With r2SCAN+rVV10, we obtain for the reaction Si-O + NH3 → Si-NH2 + H-O of one molecule with one Si-O bond in amorphous TiSi2O6 (at one 1.61 Å bond picked for a low product, with the attacked Si bonded to 4 O, and the leaving O to 1 Si and 1 Ti at an angle of 159° to the bond, before the molecule comes) (remark: a learned potential made the glass) a Bader atomic charge Q of the attacked silicon centre of 3.25 e and a Bader charge on the leaving O atom of -1.40 e.

With PBEsol, we obtain for N diffusion along the coincidence interface of Ru(0001) with Ti-terminated TiN(111) (matched at 16:13 surface cells, rotated by 13.9°, TiN strained by 0.3% and 0.3%) (remark: the same calculation in r2SCAN missed its lab check; an idealized interface) an energy change on segregation from the lowest-energy site in bulk Ru (negative if energetically favourable) of -2.97 eV.

Calculations on a Zr-for-Si substitution next to interstitial K (Zr_Si–Kᵢ) in alpha-quartz SiO₂ (P3₂21, no. 154) (charge 0, spin 1/2, about C1 symmetry, nucleus: Zr with 4 O at 1.98 to 2.03 Å, part of the defect and with the most spin) with r2SCAN on HSE06 geometries (remark: hardly checked against measurements for such a metal; this charge is never the stable one; the orbital term is left out, and may be large; the isotropic part lacks core polarization; in a test radical the isotropic part was over 25% off the all-electron value) yield a b(⁹¹Zr) (axial hf coupling, A∥ = a + 2b) of -3.67 MHz.

With PBEsol on r2SCAN geometries, we obtain for Sc diffusing by the vacancy mechanism in NiAl (Pm3̄m, no. 221) (on Al's site, paired with a vacancy of Al) (remark: not checked against measurements; in the lowest pair an atom of Ni has filled the Al vacancy and left its own site empty) an impurity–vacancy binding energy (positive if attractive) of 0.31 eV.

Calculations on randomly placed Al vacancies in Ni3Al (Pm-3m) (12.0 per 100 lattice sites, or 48% of the Al sites, begun with parallel moments) with PBEsol (remark: the lattice partly rebuilt itself on relaxing; a cell changed shape, which a film might not allow) yield a mass density of 8.21 g cm⁻³ and a volume change relative to the perfect crystal with the same number of lattice sites (uncertainty at least 0.5 percentage points) of -11.5 %.

With HISS, we obtain for a near-interface hydrogen interstitial in a-SiO₂/ML-MoS₂ (0.4 Å into the monolayer MoS2 from interface 2, bonded to 1 O at charge +1, bonded to 1 S at charge -1, Fermi level at the VBM of monolayer MoS2, against H2 molecules) (remark: one site in one model; includes a wider rearrangement of the stack; not checked against measurements) a formation energy (q = +1) of -0.58 eV.

Calculations on initially bare VN(100) with 6.0 N per nm² removed and 3 Cl put in place of each (0.67 nm² cell) with r2SCAN+rVV10 (remark: a rebuilt layer, which a real surface needn't reach; from a provisional projection; its electronic state is in doubt) yield an average V-N back-bond ICOHP before surface modification (bonds that stay intact, surface V that receives 1 added Cl) of -3.16 eV and a post-modification mean ICOHP of surviving back bonds to N at surface V bonded to 1 added Cl of -3.20 eV.

With RPBE, we obtain for Ta at the coincidence interface of Rh(111) with Ta-terminated WC-type TaN(0001) (one solute atom per 1.00 nm², matched at 16:13 surface cells, rotated by 13.9°, TaN strained by 1.5% and 1.5%) (remark: the same calculation in r2SCAN missed its lab check; an idealized interface, with no sites tried inside the TaN; the conductor would break within itself first) a Rice-Wang embrittlement energy per solute atom, signed negative for embrittlers and positive for cohesion enhancers, solute ending up on the Rh fracture surface of -0.43 eV.

With RPBE//rev-vdW-DF2, we obtain for CoH(PF₃)₄ on the Co/Si-terminated (100) surface of CoSi at an initial I coverage of 3.8 atoms nm⁻² (1.56 nm² cell) (remark: the same calculation in rev-vdW-DF2 missed its lab check on clean surfaces; the search may have missed a lower arrangement of the layer) a ΔE_ads (negative for stable adsorption) of 0.44 eV and an E_ads − E_ads(clean surface), positive if weaker of -0.14 eV.

With r2SCAN+rVV10, we obtain for the reaction C2H5* + H* → C2H6(g) (recombinative desorption) at two top atoms that face each other across a trough (Ga-C2H5 and N-H) on otherwise uncovered (101̄0) surface of GaN (1.32 nm² cell) (remark: this method missed its lab check on barriers) an E_act, measured from the start of the reaction coordinate of 1.47 eV and a ΔE‡_rev (adsorbed products) of 0.72 eV.

With r2SCAN on HSE06 geometries, we obtain for a Sr-for-Hf substitution next to a Zr-for-Hf substitution (Sr_Hf–Zr_Hf) in monoclinic HfO₂ (P2₁/c, no. 14) (charge -1, spin 1/2, about C1 symmetry, nucleus: O with 1 O at 2.09 Å and 4 Hf at 2.18 to 2.42 Å, 2.09 Å from the atom with the most spin) (remark: in a test radical the isotropic part was over 25% off the all-electron value) a Fermi contact hyperfine coupling a_iso of ¹⁷O of -97.9 MHz and a ¹⁷O anisotropic HFCC A_aniso (A∥ = A_iso + 2A_aniso) of -64.7 MHz.

With rev-vdW-DF2, we obtain for an ordered monolayer of the carboxylic acid C13H23F3O2 (R-COOH → RCOO* + ½ H2, R = 12,12,12-trifluorododecyl) on clean Ni(111) (4.81 molecules per nm², 1 per cell) (remark: this kind of calculation missed its lab check) a height of the monolayer's topmost atom above that of the uncoated surface, excluding hydrogen atoms of 16.8 Å.

Calculations on a free-standing (111) film of 6 cation layers cut from monoclinic (P21/c) Hf0.5Zr0.5O2 (Hf and Zr in alternate planes, bare, doped with 2 La for Hf and 1 O vacancy per 49 Å² cell, dopants in the outermost cation layer) with one-shot HSE06 on r2SCAN+rVV10 orbitals and geometries (remark: not checked against measurements; the k-mesh can miss a band edge) yield an IE (dopant-side face) of 7.21 eV, an E_vac − E_VBM at the far surface of 7.82 eV, an electron affinity χ on the dopant side of 1.80 eV, an electron affinity Eea of the film face away from the dopants of 2.41 eV and a calculated E_gap (counting any surface states) of 5.41 eV.

With HISS, we obtain for H interstitial in amorphous In-Ga-Sn-O (In:Ga:Sn = 4:1:1) (155-atom sample no. 6, Fermi level at the conduction band minimum, against ½H2) (remark: a learned potential made the glass; not checked against measurements; includes a lasting rearrangement of the glass) a defect formation energy at the lowest-energy site (q = -1, OH beside two trapped electrons) of -0.55 eV.

With HSE06, we obtain for Ce on Be's site in wurtzite BeO (P63mc) (remark: less sure for a partly filled d or f shell; the host's gap may be too narrow; not checked against measurements) an E(+2/+1) - E_VBM of 2.81 eV, an E_CBM - E(+2/+1) of 6.75 eV, an E(+1/0) - E_VBM of 7.47 eV, an E_CBM - E(+1/0) of 2.10 eV, an E(0/−1) - E_VBM of 8.22 eV and an E_CBM - E(0/−1) of 1.35 eV.

Calculations on surface decomposition of MoO₂Br₂* to MoO₂Br* + Br* on the Si termination of Mo₅Si₃(110) with harmonic transition-state theory on rev-vdW-DF2 (remark: this method missed its lab check on barriers; the barrier may be too low, as DFT didn't follow the whole path; it probably has a faster way to split) yield a log₁₀ of the forward rate constant kf (s⁻¹) at 200 °C of 8.0, a log₁₀ of the forward rate constant kf (s⁻¹) at 300 °C of 9.0, a log₁₀ of the forward rate constant kf (s⁻¹) at 400 °C of 9.7, a log10 of the site-normalized backward rate constant in s⁻¹ at unit coverages, 300 °C of 1.7 and a base-10 logarithm of the reactive sticking coefficient at 300 °C of 0.0.

With r2SCAN, we obtain for O vacancy close to the Si(111)/SiO₂ interface (2.4 Å into the amorphous SiO2 from interface 1, at a site bonded to 2 Si, Fermi level at the VBM of Si, against O2 molecules) (remark: one site in one model; not checked against measurements) a formation energy (q = 0) of 5.49 eV.

Calculations on BP:O (F-43m, [O] = 2.7×10²¹ cm⁻³, 6.25% of the P sublattice) (periodic array of neutral dopants, at the undoped r2SCAN lattice, site symmetry 3m, no spin-orbit coupling) with LAK on r2SCAN geometries (remark: not checked against measurements) yield a total magnetization per dopant atom of 1 Bohr magnetons, a local magnetic moment of O of 0.04 Bohr magnetons and a mag. moment on the atoms bonded to O of 0.34 Bohr magnetons.

Calculations on the recoil ejection of Zn from the surface of a-InGaZnO₄ with OH (reconstructed), OH → Br at 3.4 nm⁻² (kick along the outward normal to the Zn atom, which has 3 Zn-O and 1 Zn-Br bonds to the surface and lies 1.80 Å below the highest atom, 1.16 nm² cell at 0 K) with RPBE on r2SCAN geometries (remark: not checked against measurements; a learned potential made the glass) yield an unrelaxed binding energy of Zn (cost of removal as a neutral atom, all atoms fixed) of 5.66 eV.

With ωB97M-V/SMD//B3LYP-D4, we obtain for transition state 4 for F⁻-mediated Si-N bond scission in Si(OH)₃-N(CH₃)SiH₃, a cluster model of SiCN, in aqueous solution (3 further explicit waters, etchant at 1 mol/L, associative path; at this point: Si-N breaks) a WBI of the Si–N bond to the leaving group of 0.20, an intrinsic atomic orbital (IAO) charge on the Si center of 1.88 e and an IAO partial charge of the leaving nitrogen atom of -0.81 e.

Calculations on an O atom (bonded to 3 In and 1 Ga; 2.49 Å from the defect) at an O vacancy holding one H (charge -1; as H on metal; the missing O was bonded to 3 In and 1 Ga; nearest metals In at 1.6 Å, Ga at 1.7 Å, In at 2.4 Å, In at 2.4 Å and Ga at 3.6 Å) in amorphous InGaO_x (In/Ga = 1/1) with LAK on r2SCAN geometries (remark: such values missed their lab check; a learned potential made the glass; metals trap two of the electrons, and in HSE06 such forms are almost never as stable as charge +1; the sign means little, as η is near 1) yield a ¹⁷O NMR quadrupolar coupling parameter C_Q of -3.19 MHz.

Calculations on an O atom (bonded to 2 In and 1 Ga; 1.82 Å from the defect) at interstitial H (charge -1; as a hydroxyl; nearest metals Ga at 2.4 Å, Ga at 2.4 Å, Ga at 2.5 Å, In at 2.6 Å and Ga at 3.1 Å) in amorphous In-Ga oxide (In:Ga = 1:2) with r2SCAN (remark: not checked against measurements; a learned potential made the glass; metals trap two of the electrons, and in HSE06 such forms are almost never as stable as charge +1; includes a lasting rearrangement of the glass; without the cell's charged background, about 0.2 eV higher per unit of positive charge; with the core hole its sign may differ) yield an initial-state oxygen 1s core-electron binding energy minus its mean value in the film without defects of -0.25 eV and an initial-state ΔBE(O 1s) vs. the same atom without the defect of 0.26 eV.

Calculations on a Mg-for-Si substitution next to a vanadium-for-Si substitution in 4H-SiC (4H polytype, charge 0, spin 1/2, on the hexagonal site of Si and the quasi-cubic site of Si, about C1 symmetry, nucleus: Si with 4 C at 1.85 to 1.89 Å, 1.85 Å from the atom with the most spin, the lower in isotropic coupling's size of 2 such) with PBEsol on HSE06 geometries yield a Voronoi atomic spin population ρ of 0.005 electrons.

Calculations on a Si-for-Al substitution next to the N self-interstitial (Si_Al–Nᵢ) in wurtzite AlN (P6₃mc, no. 186) (charge -1, spin 1/2, about C1 symmetry, nucleus: N with 3 Al at 1.84 to 1.95 Å and 1 Si at 1.85 Å, 1.85 Å from the atom with the most spin) with r2SCAN on HSE06 geometries (remark: this charge is never the stable one; the sign means little, as η is near 1) yield a ¹⁴N NQCC of -1.27 MHz.